Compound  Space group  Case  Method  Result  lab value
Zn3ScAlO6  R3m  -  r2SCAN  magnetic moment per atom 0.00 μB per atom  -
barium bismuth oxide Ba4Bi2O  I4mm  -  r2SCAN+rVV10  shear modulus of elasticity 20 GPa; elastic modulus (E) 50 GPa  -
MgZnS2  Pna21  temperature: 600, bands: hse06, carriers: holes, doping: 19  strained cells' levels (r2SCAN, without spin-orbit coupling)  valence-band deformation potential 2.0 eV  -
LuAsO4  I41/amd  (310) surface  r2SCAN  surface energy σ 0.92 J/m2  -
barium manganese oxide BaMn2O4  P2_1/m  -  r2SCAN  formation energy from the elements -2.42 eV/atom  -
dysprosium scandium antimonide DyScSb  P4/nmm  -  r2SCAN, from the optical spectrum  free-carrier plasma frequency ωp 2.95 eV  -
InZnAsTe  Pmm2  (012) surface  r2SCAN  surface energy σ 0.54 J/m2  -
DyNi3Be2  P6/mmm  spin-orbit: if heavy  r2SCAN  electrical resistivity due to phonon scattering at room temperature along the least resistive direction 6.86 μΩ-cm; resistivity anisotropy ρ_max/ρ_min 2.86; electrical resistivity due to phonon scattering at 77 K in the Ziman approximation, using r2SCAN with any correction for spin-orbit interaction 1.57 μΩ-cm; (1/ρ)(dρ/dT) of the phonon-limited resistivity at room temperature in r2SCAN with any SOC correction 0.404 % per K; Drude relaxation time at room temperature (r2SCAN, with any spin-orbit correction) 16.7 fs; Drude plasma frequency from r2SCAN, SOC-corrected where applicable 4.91 eV  -
alpha-quartz germanium(IV) oxide  P3_221  -  HSE06  formation energy from the elements -1.68 eV/atom  formation enthalpy = -131.7 kcal/mol (quartz type)
YRh3In2  P-3m1  -  r2SCAN  mean atomic volume 17.5 Å³/atom  -
Ca4Al6O13  I-43m  -  r2SCAN  formation energy from the elements -3.28 eV/atom  -
G-phase Ta6Fe16Si7  Fm-3m  -  r2SCAN  formation energy from the elements -0.31 eV/atom  -
calcium iridium silicide CaIr4Si3  P4/mmm  -  r2SCAN  formation energy from the elements -0.85 eV/atom  -
chalcopyrite MgSnAs2  I-42d  temperature: 300, mass of: Mg, mass: 118.7  Boltzmann equation in r2SCAN+rVV10, with Mg's mass set to 118.7  orientation-averaged phonon thermal conductivity at room temperature from the Boltzmann transport equation using r²SCAN and a modified mass for one element 11.58 W/(m·K); phonon thermal conductivity κph in the highest-κ direction at room temperature, from the Boltzmann equation with r2SCAN and a modified mass for one element 12.17 W/(m·K); lowest directional κL at room temperature (r2SCAN, phonon BTE, mass of one element altered) 11.28 W/(m·K); ratio of maximum to minimum directional lattice thermal conductivity at room temperature from the Boltzmann transport equation with r2SCAN and an altered atomic mass for one element 1.08; mean phonon thermal conductivity of the isotopically pure crystal at room temperature from the Boltzmann transport equation in r2SCAN, with the mass of one element altered 11.94 W/(m·K); mean relative phonon linewidth at room temperature (BTE, r2SCAN, one element's mass changed) 1.00 %  -
titanium iridium oxide Ti3IrO  Cmcm  (131) surface  r2SCAN  surface energy σ 2.06 J/m2  -
thallium tin selenide TlSn4Se8  R-3m  -  r2SCAN+rVV10  theoretical band gap 0.00 eV  -